Within PBEsol, In-doped wurtzite AlN with In on 33.3% of cation sites ((0001) film at +3% biaxial strain, one quasi-random Al32In16N48 cell) (remark: not checked against measurements) is found to have a lattice parameter a of 3.344 Å and a c of 5.130 Å.

Within r2SCAN+rVV10, the clean Mo(110) surface after uptake of 10.7 Br atoms/nm² (0.84 nm² cell) (remark: this method missed its lab check on level shifts) is found to have a work function of 5.14 eV and a change in work function from the unmodified surface of 0.48 eV.

An O atom (bonded to 3 In and 1 Zn; 2.44 Å from the defect) at interstitial H (charge -1; as a hydroxyl; nearest metals In at 2.3 Å, Zn at 2.4 Å, In at 2.5 Å, Zn at 2.5 Å and In at 2.7 Å) in amorphous In-Ga-Zn-O (In:Ga:Zn = 4:1:1) was studied in r²SCAN (remark: not checked against measurements; a learned potential made the glass; it may ionize in a larger cell; metals trap two of the electrons, and in HSE06 such forms are almost never as stable as charge +1; without the cell's charged background, about 0.2 eV higher per unit of positive charge; with the core hole its sign may differ), where its O 1s binding energy shift without final-state effects, relative to the O average in the defect-free film equals 0.20 eV and its defect-induced initial-state shift in the O 1s binding energy of the same atom equals 0.14 eV.

Within HISS, a chromium substitutional in diamond-cubic Ge (net spin 3 μB at charge -1 and 4 μB at charge -2) (remark: this level is far from its measurements; such values missed their lab check) is found to have an emission linewidth at 0 K for electron capture by the -1 charge state of 0.06 eV.

Within optB88-vdW//rev-vdW-DF2, MoCl₂ adsorbate on Mo₅Si₃(110), Si-terminated (remark: the same calculation in rev-vdW-DF2 missed its lab check) is found to have a formation energy E_f with respect to solid molybdenum and gaseous HCl and H₂ of -2.54 eV.

A vacancy of O next to interstitial H in monoclinic ZrO2 (space group P21/c) (charge -2, spin 1/2, on the O site with 4 Zr at a mean 2.21 Å, about C1 symmetry, nucleus: Zr with 6 O at 2.11 to 2.29 Å, with the most spin) was studied in HSE06 (remark: not checked against measurements), where its C_Q(⁹¹Zr) equals -29.2 MHz and its asymmetry parameter η equals 0.37.

Within transition-state theory on HSE06-D3(BJ)//r2SCAN+rVV10, the reaction AsH3(g) → AsH2* + H* (dissociative adsorption) at the two atoms of one dimer (bare Ge and bare Ge) on clean Ge₀.₈₇₅Sn₀.₁₂₅(001)-(2×1) strained to Ge (−1.9%) (2.56 nm² cell) (remark: r2SCAN+rVV10 missed its lab check on barriers; one random arrangement of the alloy) is found to have a base-10 logarithm of the per-site rate (s⁻¹, per free site) of barrier crossing from the gas at 1 Torr and 300 °C of 3.1, a base-10 logarithm of the per-site rate (s⁻¹, per free site) of barrier crossing from the gas at 1 Torr and 400 °C of 3.0, a base-10 logarithm of the per-site rate (s⁻¹, per free site) of barrier crossing from the gas at 1 Torr and 500 °C of 2.9, a log10 of the surface reaction rate constant in s⁻¹, starting from the adsorbed state, at 300 °C of 5.9, a log10 of the surface reaction rate constant in s⁻¹, starting from the adsorbed state, at 400 °C of 6.9 and a log10 of the surface reaction rate constant in s⁻¹, starting from the adsorbed state, at 500 °C of 7.6.

gaseous AlHI (name: hydridoiodoaluminium) was studied in PBE0-D3(BJ)//ωB97X-D3(BJ), where its adiabatic ionization potential equals 7.23 eV.

Within r2SCAN+rVV10, a Ta atom (bonded to 5 F, and to O of the surface) of intact adsorbed TaF5 on hydroxylated α-Al₂O₃(0001) termination with 15.3 μ-OH/nm² (coverage 0.73 per nm²) (remark: a bond of the surface opens) is found to have a smallest bond length d(Ta–F) of 1.86 Å, a longest Ta–F bond of 1.92 Å, a Ta(adsorbate)-O(surface) bond distance of 2.10 Å and a vertical offset Δz from the highest non-H atom of the pre-adsorption surface of 2.5 Å.

the elementary step Ta(CH₃)₂Cl₂* + * → Ta(CH₃)Cl₂* + CH₃* on Si-terminated TaSi₂(101̄2) was studied in optB88-vdW//rev-vdW-DF2 (remark: the same calculation in rev-vdW-DF2 missed its lab check; the surface itself rearranges; the saddle has no imaginary mode on a rigid slab; the saddle is mainly another motion than the bond's breaking), where its reaction barrier measured from the adsorbed reactant equals 0.22 eV.

Within a collision-limit estimate on ωB97M-V//PBE0-D3(BJ), the gas-phase reaction TeBr2 → TeBr + Br (remark: not checked against measurements; spin-orbit coupling is treated only roughly) is found to have an upper-limit estimate of log10(k_∞ / s⁻¹) at T = 200 °C of -5.0, an upper-limit estimate of log10(k_∞ / s⁻¹) at T = 300 °C of -1.4 and an upper-limit estimate of log10(k_∞ / s⁻¹) at T = 400 °C of 1.1.

Within r²SCAN, Liᵢ migration in ZnGaInO₄ (space group P2/m) (with its cations ordered, path: the lowest for long-range travel along one line, charge +1) (remark: a rival form or path lies close; not checked against measurements) is found to have a lowest principal value of the elastic dipole difference, saddle point minus orientation-averaged ground state (positive = expansive) of -1.4 eV, an intermediate principal value of the saddle-point elastic dipole tensor relative to the orientation-averaged ground state (positive = expansive) of 3.8 eV and a largest principal value of the saddle-point elastic dipole tensor relative to the orientationally averaged ground-state dipole tensor (positive for lattice expansion) of 5.6 eV.

Within r²SCAN, La-doped wurtzite Ga₀.₇₅Sc₀.₂₅N with La on 2.08% of cation sites (stress-free, one quasi-random Ga35Sc12LaN48 cell, single domain) (remark: the same calculation in r2SCAN+rVV10 missed its lab check) is found to have a piezoelectric modulus d33 of 8.9 pm/V, a piezoelectric modulus d31 of -3.6 pm/V, a piezoelectric modulus d15 of -3.8 pm/V and a thin-film piezoelectric coefficient d33,f along c, substrate-clamped of 5.71 pm/V.

Within r²SCAN, an In atom (bonded to 6 O; 3.67 Å from the defect) at interstitial H (charge -1; as H on metal; nearest metals Zn at 1.7 Å, Zn at 1.7 Å, Zn at 2.9 Å, Ga at 3.0 Å and Zn at 3.3 Å) in amorphous In-Ga-Zn-O (In:Ga:Zn = 1:3:6) (remark: such values missed their lab check, which had only other elements; a learned potential made the glass; usually not the lowest form at this charge; includes a lasting rearrangement of the glass; the sign means little, as η is near 1) is found to have a ¹¹⁵In NMR quadrupolar coupling parameter C_Q of 60 MHz and an electric field gradient asymmetry parameter of 0.95.

Within PBE0-D3(BJ)//ωB97X-D3(BJ), the gas-phase dissociative ionization e⁻ + Hdmap → CH3CH(CH2)OH⁺ (rearranged) + NMe2 + 2 e⁻ (parent molecule: 1-dimethylamino-2-propanol) is found to have a reaction threshold energy from thermochemistry at 0 K of 9.03 eV.

Within ωB97M-V/C-PCM//B3LYP-D4, Ge–Si bond cleavage in GeH₂(SiH₃)-SiH₃ (SiGe cluster model) by OH⁻ and N(CH₃)₄⁺ in aqueous solution (3 further explicit waters, etchant at 1 mol/L, its parts already together, direct path with no adduct) (remark: this method missed its lab check; no saddle was found, so a constrained structure stands in for it) is found to have a free energy of TS1 with respect to the isolated reactants at 25 °C (Ge–O bond forming, Ge–Si bond breaking, hydrogen transfer) of 97.9 kJ mol⁻¹.

Within CCSD(T)//ωB97X-D3(BJ), the gas-phase dissociative electron attachment e⁻ + RhMeF → RhF + CH3⁻ (remark: not checked against measurements) is found to have a reaction threshold energy from thermochemistry at 0 K of 2.20 eV.

Within rev-vdW-DF2//r2SCAN+rVV10, the reaction Mo(NtBu)2(NMe2)2 → Mo(NtBu)2(NMe2)* + NMe2* (Mo(NtBu)2(NMe2)2 = bis(tert-butylimido)bis(dimethylamido)molybdenum) at a full inhibitor layer of ethanol (bound by EtOH → C2H5O* + ½ H2; 6.7 per nm²) on bare W(110) (1.48 nm² cell) (remark: not checked against measurements; a higher saddle may lie on the way; an unconfirmed saddle; the inhibitors move aside, over an unknown barrier) is found to have a ΔE_TS (vs. separated reactants) of 3.67 eV, an activation barrier from the adsorbed state of 4.38 eV and an inhibitor-induced shift in transition-state energy (inhibited minus uninhibited surface, each at its best site) of 8.42 eV.

The recoil ejection of SiH2 from the surface of dimerized Si(100) (2×1) precovered with one H per dimer atom and loaded with an additional 0.8 HCl per nm² (kick along the outward normal to the group SiH2 as a whole, which has 2 Si-Si bonds to the surface and whose Si lies 1.78 Å below the highest atom, 1.18 nm² cell at 0 K) was studied in r²SCAN, where its mean length of its Si-Si bonds to the surface (before the kick) equals 2.35 Å, its mean Si-H bond length within the group (before the kick) equals 1.48 Å and its pre-recoil total Bader charge of the fragment equals 0.04 e.

CF₂/α-cristobalite SiO₂(101), surface groups: 2.4 OSiMe3 nm⁻² + 2.4 OH nm⁻² (coverage 0.61 per nm², reacted: CHF2 (with H from the surface, on C)) was studied in r2SCAN+rVV10 (remark: not checked against measurements; one of several forms of this termination; other products may be lower), where its energy change on reactive adsorption of the gas-phase molecule (negative if exothermic) equals -2.87 eV.

One H2O molecule in amorphous HfAl2O5 was studied in r2SCAN+rVV10 (remark: not checked against measurements; a learned potential made the glass; for the intact gas, which may also react with the glass; in some cells counted from a lower form of the glass), where its E_sol (most stable site, vs. free gas, < 0 if bound, median of 5 cells) equals -0.56 eV and its energy of solution from the free gas into the most stable site, zero-point energy included (negative if bound, median of 5 simulation cells) equals -0.48 eV.

Within HSE06 on r2SCAN+rVV10 geometries, the polar Pca2₁ phase of ZrO₂ with 6.25 cat.% Sc and compensating vacancies on 1.56% of O sites ((001) film at +2% biaxial strain, one quasi-random Zr30Sc2O63 cell) (remark: not checked against measurements) is found to have a calculated electronic band gap (counting any defect levels) of 4.92 eV.

A free-standing 0.61 nm diameter [110] nanowire of ZrN (space group Fm-3m) (8 atoms per repeat, as Zr4N4, 300 K, current along the wire) was studied in r²SCAN (remark: not checked against measurements; magnetic here, unlike the bulk, perhaps spuriously; very sensitive to the Fermi level), where its ballistic conductance G_b with E_F shifted by -0.2 eV equals 2.91 G₀, its ballistic conductance G_b with E_F shifted by -0.1 eV equals 2.75 G₀, its ballistic conductance G_b with E_F shifted by +0.1 eV equals 1.02 G₀ and its ballistic conductance G_b with E_F shifted by +0.2 eV equals 1.53 G₀.

The reaction SiH2Cl2(g) → SiH2Cl* + Cl* (dissociative adsorption) at the two atoms of one dimer (bare Ge and bare Ge) on otherwise H-covered Si0.5Ge0.5(001)-2×1, strained to the lattice of Si (−2.0%) (2.36 nm² cell) was studied in r2SCAN+rVV10 (remark: this method missed its lab check on barriers; one random arrangement of the alloy), where its activation energy from the adsorbed state equals 0.39 eV, its relative energy of the transition state (zero = separated reactants) equals -0.04 eV, its reverse activation barrier E_a(rev) equals 1.53 eV and its overall barrier height, largest energy difference between any state and a later, higher one equals 0.39 eV.